thermal Co ALD on Co(0001) with Co(iPr-amd)2 as the precursor and NH3 as the co-reactant, doses: 10 Pa for 2 s then 100 Pa for 10 s, with 5 s purges, iPr-amd: N,N'-diisopropylacetamidinate; a mean-field microkinetic model on rev-vdW-DF2 (worse than guessing on published processes) (remark: this model missed its lab check; the precursor already loosens a ligand as it lands; the model has no sink for the precursor's carbon, so any that stays limits growth; saturation is unsure, as dense layers rebuild the surface; no growth of Co, with solid C favoured; that may be false, as this functional puts deposition too far uphill); net Co GPC at 100 °C 0.00 atoms/nm²; net Co GPC at 200 °C 0.017 atoms/nm²